First-principles data

| Crystal | Space group | Case | Method | Strain normal to the (001) plane [%] |
|---|---|---|---|---|
| CaLaIr4As4 | P4/mmm | +3% biaxial strain in the (001) plane | r2SCAN | -3.839 |